r2SCAN predicts that Ca2GaGeN in P21/m (remark: may be too low, without LO-TO splitting) has a max. phonon frequency of 679 cm-1. r2SCAN+rVV10 predicts that Zn3(AsO4)2·8H2O in C2/m (remark: without LO-TO splitting) has a top zone-centre optical mode of 3493 cm-1. r2SCAN+U+rVV10 gives Sr₄Mn₃O₈Cl₂ in I4/mmm, #139 a Sr root mean square displacement (1D RMSD) at 298 K of 0.077 Å, a Mn root mean square displacement (1D RMSD) at 298 K of 0.056 Å, an O root mean square displacement (1D RMSD) at 298 K of 0.086 Å and a Cl root mean square displacement (1D RMSD) at 298 K of 0.094 Å. r2SCAN predicts that Mg₂ZnN₂ in C2/m, #12 (at 300 K) has a 3rd-order/2nd-order force ratio in percent for thermal displacements with classical statistics of 17, a percentage contribution of four-phonon processes to the scattering of heat-carrying phonons of 9 and a percentage of κ_lat carried by phonon coherences of 4. r2SCAN+rVV10 gives Cu2MnGaTe4 in I-42m (at 300 K) a median mean free path of heat carriers of 130 nm, a median speed of heat-carrying phonons of 1.7 km/s and a median relaxation time τ of the heat carriers of 71 ps. r2SCAN+rVV10 gives Zn₂TeSe in P4̄m2, #115 (at 300 K) a frequency at 50% cumulative lattice thermal conductivity of 39 cm-1 and a frequency at 90% cumulative lattice thermal conductivity of 88 cm-1. r2SCAN+U predicts that Ca₃V₂O₇ in Cm, #8 (remark: has imaginary modes; without LO-TO splitting) has a top zone-centre optical mode of 762 cm-1. r2SCAN predicts that Sr2CuO2F2 in I4/mmm (at 300 K) has a 3rd-order/2nd-order force ratio in percent for thermal displacements with classical statistics of 20, a percentage contribution of four-phonon processes to the scattering of heat-carrying phonons of 7 and a percentage of κ_lat carried by phonon coherences of 4. r2SCAN + SOC predicts that cinnabar (HgS) in P3₂21, #154 has a Seebeck coefficient S of the undoped material at 900 K of -564 μV K⁻¹. r2SCAN predicts that Zr₃O₃N₂ in Cm, #8 (at 600 K) has a κL ∥ a (within one 100 nm grain) of 3.6 W/(m·K), a single-grain lattice thermal conductivity κl (b axis, 100 nm grain) of 5.0 W/(m·K) and a c-axis lattice thermal conductivity of a single 100 nm grain of 4.9 W/(m·K). r2SCAN gives BaAg₂S₂ in I4/mmm, #139 (remark: without LO-TO splitting) a top zone-centre optical mode of 266 cm-1. r2SCAN gives PdTiF₆ in R3̄, #148 (at 600 K) a κ_lat of 2.3 W/(m·K), a κ_lat without phonon-isotope scattering of 2.3 W/(m·K), a lattice thermal conductivity at a grain size of 100 nm of 2.0 W/(m·K), a lattice thermal diffusivity of 0.80 mm²/s, a volumetric specific heat at constant volume of 2.91 MJ/(m³ K) and a heat-capacity-weighted anharmonic linewidth-to-frequency ratio in percent of 7.9. r2SCAN gives SrPd5 in P6/mmm a phonon energy at 50% accumulation of the 77 K electrical resistivity of 9.3 meV. r2SCAN+rVV10 gives CrMoSe₂S₂ in P6̄m2, #187 (at 600 K) an a-axis lattice thermal conductivity of 30 W/(m·K), a κ_lat (b axis) of 30 W/(m·K) and a κph ∥ c of 0.75 W/(m·K). r2SCAN+U and HSE06 predicts that NaVSi₂O₆ pyroxene has a wavenumber of the most intense infrared band of 1001 cm-1, a maximum IR mode intensity of 1503 km/mol, a total infrared intensity of 8468 km/mol and a highest polar LO phonon frequency of 1165 cm-1. HSE06 + SOC gives electron carriers in Ag₃CuIn₄Te₈ in P4̄, #81 a largest ratio of power factor to scattering time at room temperature of 1.1 ×10¹⁰ W/(m K² s), a largest ratio of power factor to scattering time at 600 K of 4.1 ×10¹⁰ W/(m K² s) and a largest ratio of power factor to scattering time at 900 K of 12 ×10¹⁰ W/(m K² s). r2SCAN+U and HSE06 gives NdCrO3 in Pnma a highest polar LO phonon frequency of 711 cm-1. r2SCAN gives NaBa₃SbO₆ in R3̄c, #167 a calculated smallest same-k valence-to-conduction gap with SOC of 3.84 eV. HSE06 + SOC predicts that hole-type charge carriers in C₁₂H₆Li₂O₄ in P2₁/c, #14 has a largest ratio of power factor to scattering time at room temperature of 12 ×10¹⁰ W/(m K² s), a largest ratio of power factor to scattering time at 600 K of 16 ×10¹⁰ W/(m K² s) and a largest ratio of power factor to scattering time at 900 K of 17 ×10¹⁰ W/(m K² s). r2SCAN+rVV10 gives SnGeSe₂ in Pmn2₁, #31 (at 300 K) a 3rd-order/2nd-order force ratio in percent for thermal displacements with classical statistics of 21, a percentage contribution of four-phonon processes to the scattering of heat-carrying phonons of 14 and a percentage of κ_lat carried by phonon coherences of 3. r2SCAN gives HfTi2Pt4Sb4 in I-42m (at 600 K) an upper cut-off frequency enclosing 50% of the integrated spectral thermal conductivity κ(ω) for 100 nm grains of 51 cm-1 and an upper cut-off frequency enclosing 90% of the integrated spectral thermal conductivity κ(ω) for 100 nm grains of 105 cm-1. r2SCAN+rVV10 gives MgZnTe₂ in Pmn2₁, #31 (at 300 K) a frequency at 50% cumulative lattice thermal conductivity of 31 cm-1 and a frequency at 90% cumulative lattice thermal conductivity of 71 cm-1. HSE06 gives FeTi₄(PO₄)₆ in P1̄, #2 a high-frequency relative permittivity of 3.35, an optical refractive index of 1.83, a birefringence Δn of 0.022, a below-gap reflectance of 0.086 and an electronic polarisability of 46.2 Å³ per formula unit. r2SCAN predicts that half-Heusler TiNiGe (at 300 K) has a frequency at 50% cumulative lattice thermal conductivity of 108 cm-1 and a frequency at 90% cumulative lattice thermal conductivity of 210 cm-1.